scalar-relativistic r2SCAN predicts that the Ta + Hg system (two neutral atoms in free space) (lowest electronic state found, unrestricted calculation) has a net unpaired electron count at an internuclear distance of 1 Å of 5, a net unpaired electron count at an internuclear distance of 1.1 Å of 5, a net unpaired electron count at an internuclear distance of 1.2 Å of 5, a net unpaired electron count at an internuclear distance of 1.3 Å of 5, a net unpaired electron count at an internuclear distance of 1.4 Å of 5 and a net unpaired electron count at an internuclear distance of 1.5 Å of 5.
r²SCAN predicts that Hᵢ-Hf_{Al} in AlN (aluminum nitride) (charge 0, Cs symmetry, local vibrational mode: the 3rd highest of 3) has a Δω_harm (H→D at the defect) of -339.8 cm-1 and a harmonic frequency ratio r = ω(H)/ω(D) for deuterium substitution of the defect's hydrogen of 1.358.